Computed values

| crystal | space group | system | method | remark | result |
|---|---|---|---|---|---|
| amorphous In-Ga-Zn-O (In:Ga:Zn = 1:1:2) | - | O atom (neighbours Ga at 1.89 Å (which has 4 O), Zn at 1.92 Å (4 O), In at 2.08 Å (5 O)), melt-quench model no. 5, without defects, 1 eV smearing, energy calibration from the experimental ZnO peak position | LAK with a full core hole on r²SCAN geometries | not checked against measurements; a learned potential made the glass | O K-edge XANES peak height (absolute cross section, peak 1 of 2) 0.92 Mb; absolute height of the 2nd of 2 peaks in the oxygen K-edge absorption spectrum 1.10 Mb |
| alpha-gallium nitride | - | palladium substitutional on gallium, spin-3/2 defect with charge 0 in a roughly C_3v configuration | PBEsol on HSE06 geometries | - | N↑ − N↓ summed over all Ga atoms 0.13 electrons; N↑ − N↓ summed over all N atoms 1.57 electrons; N↑ − N↓ summed over all Pd atoms 1.31 electrons |
| hexagonal germanium dioxide | - | aluminum substitutional on germanium next to a fluorine substitutional on oxygen, charge +1, spin 1/2, about C1 symmetry, nucleus: O with 1 Al at 1.68 Å and 1 Ge at 1.73 Å, 2.77 Å from the atom with the most spin | PBEsol on HSE06 geometries | HSE06, which gave the structure, may spread the hole too far | isotropic part of the ¹⁷O hyperfine tensor -3.42 MHz; anisotropic ¹⁷O hyperfine coupling constant b (A∥ = a + 2b) -19.2 MHz; quadrupolar coupling constant χ of oxygen-17 -4.98 MHz; site spin magnetisation (Voronoi-cell integration) 0.126 electrons |
| β-silicon nitride | - | technetium substitutional on silicon, M_tot = 1 μ_B at q = 0, M_tot = 0 μ_B at q = -1 | r2SCAN meta-GGA | - | ΔQ (0/-1) 1.39 amu^½ Å; max. atomic displacement, 0/-1 0.11 Å |
| the third transition state in the aqueous cleavage of the Nb-O bond of NbO(OH)2-ONbO(OH)2 (a cluster model of Nb2O5) by H2O2 (keeping its O-O bond) | - | 3 further explicit waters, etchant at 1 mol/L, a path on which the metal first binds the new group; at this point: H transfer | ωB97M-V/SMD//B3LYP-D4 | - | Nb–O(leaving group) Wiberg bond index 0.17; IAO partial charge of the central Nb 1.81 e; leaving-oxygen IAO charge -0.81 e |
| wurtzite zinc oxide | P63mc | silver substitutional on zinc next to a silicon substitutional on zinc, charge +1, atom: Ag with 4 O at 2.21 to 2.44 Å, part of the defect | r2SCAN meta-GGA | - | ground-state q_Bader(Ag) 0.56 e |
| NH2O⁻ attack on Si(GeH3)3–H (molecular model of SiGe) in water with rupture of the Si–H bond | - | 1 M etchant, 3 more waters treated explicitly, associative channel, distinct from the lowest-lying path found | ωB97M-V/C-PCM//B3LYP-D4 | this method missed its lab check; the vibrations don't confirm a saddle | ΔG‡ at 25 °C (maximum rise in G from the reactants or any prior minimum) 70.9 kJ/mol |
| antipolar orthorhombic (Pbca) Hf0.75Zr0.25O2 with Ti on 6.25% of the cation sites | - | stress-free, one quasi-random Hf23Zr7Ti2O64 cell | r²SCAN+rVV10 | - | effective coordination number of O 3.4; mean bond distance of O to its bonded neighbours 2.126 Å |
| isolated Zn adatom on single-layer hexagonal BN | - | - | DFT (PBEsol) | the same calculation in r2SCAN+rVV10 missed its lab check on barriers; a barrier under about 0.01 eV isn't resolved | minimum activation energy for surface diffusion by hopping 0.006 eV |
| polar orthorhombic hafnium oxide | Pca21 | nitrogen substitutional on oxygen next to a nitrogen substitutional on oxygen, charge +1, spin 1/2, on the O site with 3 Hf at a mean 2.10 Å and the O site with 3 Hf at a mean 2.10 Å, about C1 symmetry, nucleus: Hf with 6 O at 2.10 to 2.31 Å and 1 N at 2.17 Å, 3.04 Å from the atom with the most spin | r²SCAN on HSE06 geometries | the electron may be partly the host's own | site spin magnetisation (Voronoi-cell integration) 0.034 electrons |
| wurtzite GaN co-doped with Be (8.33% of cation sites) and Hf (8.33% of cation sites) | - | relaxed lattice parameters and positions (zero stress), one Ga40Be4Hf4N48 SQS, no configurational averaging | r²SCAN+rVV10 | - | effective coordination number of Ga 4.0; mean bond distance of Ga to its bonded neighbours 1.947 Å; effective coordination number of Be 4.0; mean bond distance of Be to its bonded neighbours 1.828 Å; effective coordination number of Hf 4.0; mean bond distance of Hf to its bonded neighbours 2.029 Å |
| rock-salt MgO supercell with 8 of its 16 Mg atoms replaced by Cd | - | one quasirandom arrangement, vanishing stress tensor, sp. gr. P1 | r²SCAN+rVV10 | not checked against measurements | effective coordination number of Mg 5.8; maximum displacement d_max of Mg from its ideal site 0.11 Å; maximum displacement d_max of O from its ideal site 0.21 Å |
| dissociation of Ru(CH2CHCHCH2)(CO)3* into Ru(CH2CHCHCH2)(CO)2* and CO* on the Ru(0001) surface precovered with CO at 7.5 nm⁻² | - | simulation cell of 1.59 nm² in the surface plane | optB88-vdW//rev-vdW-DF2 | the same calculation in rev-vdW-DF2 missed its lab check on clean surfaces' barriers; the saddle has no imaginary mode on a rigid slab | forward barrier Ea,fwd, referenced to the adsorbed reactant 0.00 eV; saddle-point energy with respect to the gaseous reactant -2.83 eV |
| Ge on W's site in amorphous Ta40W35Si25 | - | mean over sites | PBEsol on r²SCAN geometries | not checked against measurements; a learned potential made the glass; only 1 site gave a value; sites were chosen for an easy hop of the host's atom | attractive interaction energy with a neighbouring W vacancy (negative if repulsive) 0.31 eV; activation barrier for a jump into an adjacent vacant W site 1.31 eV; activation energy offset from tungsten self-diffusion by vacancy hopping (migration energy difference minus vacancy binding energy) -1.74 eV |
| VSi2 | P6222 | Br migration by the interstitial mechanism, at rest Br takes a site of Si and pushes that atom out, in the fastest direction, within the (001) plane | r²SCAN + harmonic transition-state theory | not checked against measurements; the lowest interstitial has a host atom off its site, which may take a high barrier to reach; in the undisturbed crystal it would dissolve less, bind to vacancies much more strongly and perhaps move faster; the small cell strains the saddle, raising its energy; most of the impurity would be trapped at vacancies, so a measured diffusivity would be lower | log₁₀ D (D in m²/s) at 100 °C -30.8; log₁₀ D (D in m²/s) at 400 °C -20.4; log₁₀ D (D in m²/s) at 800 °C -15.6; activation energy for diffusion from the Arrhenius slope at 400 °C 1.72 eV; common logarithm of the diffusion frequency factor D₀ in m²/s at 400 °C -7.5 |
| In vacancy near the Al2O3/InP(001) interface with In termination | - | 0.2 Å deep in InP, measured from interface 1 (upper cation-terminated (001) face of InP against Al2O3), 3 O + 2 P neighbours | TASK | one site in one model; one charge is only metastable; includes a wider rearrangement of the stack; not converged with the cell's size; a charge may be bound only by the small cell; the same calculation in HSE06 missed its lab check | energy of the -1/-2 transition level relative to the valence-band edge of InP -0.58 eV |
| amorphous In-Ga oxide (In:Ga = 1:5) | - | Ga atom (bonded to 4 O; 3.89 Å from the defect) at interstitial H (charge +1; as a hydroxyl; nearest metals Ga at 2.3 Å, Ga at 2.6 Å, Ga at 2.8 Å, Ga at 2.8 Å and Ga at 2.8 Å) | HSE06 on r²SCAN geometries | such values missed their lab check; a learned potential made the glass | C_Q(⁷¹Ga) 18.1 MHz |
| rhombohedral (R3m) InGaZnO4 in which 1% of the O is replaced by F ([F] = 4.9×10²⁰ cm⁻³) | - | separate Ga and Zn layers, neutral dopants (periodic supercell), site neighbored by 1 Ga and 3 Zn, pristine r2SCAN lattice, site symmetry 3m, spin-orbit coupling excluded | LAK on r²SCAN geometries | not checked against measurements; another form is close in energy, and other methods may prefer it | Fermi velocity relative to that of the undoped band, corrected for supercell zone folding 1; unfolded spectral weight at the Fermi level 99 %; F-projected weight of the band at EF 0.2 %; band weight on replaced host atom (undoped, at FS) 0.4 % |
| ordered Hf0.5Zr0.5O2 | Pc | tantalum substitutional on hafnium next to a vacant oxygen site, polar orthorhombic phase, Hf and Zr in alternate (001) planes, charge 0, spin 1/2, on the O site with 2 Hf and 2 Zr at a mean 2.19 Å, about C1 symmetry, nucleus: Zr with 6 O at 2.07 to 2.21 Å, 3.32 Å from the atom with the most spin | PBEsol on HSE06 geometries | hardly checked against measurements for such a metal; the isotropic part lacks core polarization | ⁹¹Zr anisotropic hyperfine coupling constant b (A∥ = a + 2b) -2.36 MHz |
| titanium diboride | P6/mmm | iridium substitutional on boron, Δμi ≤ 0 and vacancy E_f ≥ 0 as the only bounds on the rich limits, no limits from other compounds | PBEsol on r²SCAN geometries | not checked against measurements; may not be converged with the cell's size | defect formation energy of dissolved Ir, Ti-rich chemical potentials, bulk Ir reference 4.90 eV; defect formation energy of dissolved Ir, B-rich chemical potentials, bulk Ir reference 6.59 eV |
| extra carbon atom in an interstitial position near the Al2O3/SiC(0001) boundary (4H polytype) | - | 5.4 Å into the 4H-SiC from interface 2 (4H-SiC C face (000-1) against Al2O3), q=+2 bonding 1 C + 2 Si, q=-2 bonding 4 Si | HSE06 hybrid DFT | one site in one model; the defect moves or rebonds away from this site; its depth differs with its charge; this method missed its lab check | spacing of the (q/q−1) and (q+1/q) charge transition levels, U_eff = ε(q/q−1) − ε(q+1/q), at q = -1 0.03 eV |
| bare NiAl(110) | - | ordered monolayer of the sulfonic acid C6H6O3S (R-SO3H → RSO3* + ½ H2, R = phenyl), 3.46 molecules per nm², 2 per cell | BEEF-vdW on rev-vdW-DF2 geometries | this kind of calculation missed its lab check; such changes were mostly too negative | WF shift vs. uncoated substrate -1.20 eV |
| single O2 molecule in an interstitial position in amorphous 3:1 In-Ga oxide | - | mean of void-adjacent sites | r2SCAN meta-GGA | a learned potential made the glass; not checked against measurements, and a related check on crystals missed | correlation energy U 0.21 eV |
| 3C-silicon carbide | - | scandium substitutional on silicon, M_tot = 1 μ_B at q = 0, M_tot = 0 μ_B at q = -1 | HISS | such barriers missed their lab check, and real ones can be far lower | classical electron-capture energy barrier from the crossing of the configuration-coordinate curves, initial charge 0 0.87 eV; Marcus activation energy for electron capture by the defect in charge state 0 0.90 eV; Marcus barrier for hole capture in charge state -1 0.03 eV |
| glassy ZrF4 | - | reaction Zr* + 4 F* + 2 HBr(g) → Zr vacancy + ZrF2Br2(g) + 2 HF(g) at a top Zr atom (originally bonded to 6 F), lateral cell area of 1.39 nm² | HSE06-D3(BJ)//r²SCAN+rVV10 | r2SCAN+rVV10 missed its lab check on which materials etch; one site of one small amorphous model | total reaction energy per atom removed 2.97 eV |
| the gas-phase dissociative ionization e⁻ + LaCl2(OSiMe3) → LaCl2 + OSiMe3⁺ (rearranged) + 2 e⁻ | - | - | B2GP-PLYP-D3(BJ)//ωB97X-D3(BJ) | not checked against measurements | 0 K thermochemical threshold energy 11.68 eV |
| amorphous gallium-zinc oxide (1:1 Ga:Zn) | - | O atom (neighbours Ga at 1.85 Å (which has 4 O), Zn at 1.98 Å (4 O), Zn at 2.00 Å (3 O), Zn at 2.27 Å (5 O); 5.92 Å from the defect) at an O vacancy holding one H (charge 0; as H on metal; the missing O was bonded to 2 Ga and 1 Zn; nearest metals Ga at 1.9 Å, Ga at 2.0 Å, Zn at 3.4 Å, Ga at 3.7 Å and Ga at 3.7 Å) | HSE06 on r²SCAN geometries | not checked against measurements; a learned potential made the glass; this form is never the stable one in HSE06 | one-third of the trace of the ¹⁷O hyperfine tensor -52.0 MHz; smallest-magnitude principal value of the ¹⁷O hyperfine tensor -44.0 MHz; principal value of A(¹⁷O) with the second-largest magnitude -44.0 MHz; largest-magnitude principal value of the ¹⁷O hyperfine tensor -67.9 MHz |
| SrTiO3 (perovskite, 8 f.u. cell, 4 Ba in place of Sr) | - | one quasi-random cell, (111) film at -2% biaxial strain, space group Cc, pseudocubic axes a ≤ b ≤ c | DFT (PBEsol) | not checked against measurements; functionals disagree on whether it's polar; for one orientation of the dopants; the cell is polar, so this may be a frozen ferroelectric's response; omits the quantum motion that keeps real SrTiO3 non-polar; includes local shifts around the defects | P_ion (formal charges) 14.3 μC/cm² |
| HCl-dosed m-ZrO2(-111), initially clean, at an uptake of 3.0 HCl nm⁻² | - | lateral cell area of 1.33 nm² | rev-vdW-DF2//r²SCAN+rVV10 | a rebuilt layer, which a real surface needn't reach | change in the vacuum level from the unmodified surface, with potentials aligned deep in the slab 0.32 eV |
| CuAu-I ordered In0.5Ga0.5As | P-4m2 | beryllium substitutional on gallium next to a silicon substitutional on indium, In and Ga in alternate (001) planes (the real alloy is mostly random), charge 0, C1 symmetry, local vibrational mode: the 3rd highest of 6, shared by the defect's Be and Si | HSE06 at r²SCAN's lattice | - | harmonic frequency calculated in the 64-atom host supercell with one k-point 375 cm⁻¹ |
| H at an interstitial site in amorphous In-Mg oxide (In:Mg = 5:1 at. ratio) | - | sample average, EF set to the CBM, μ = ½E(H2) | HSE06 (relaxed in HSE06) | a learned potential made the glass; not checked against measurements | minimum formation energy among the sites for charge +1 -1.42 eV; E_form at the most stable site (q = -1, hydride only for q = -1) 1.07 eV |
| niobium carbide | Fm-3m | nickel interstitial | RPBE on r²SCAN geometries | not checked against measurements; the ideal crystal is unstable in this method | dissolution energy of Ni, referenced to bulk Ni 3.84 eV |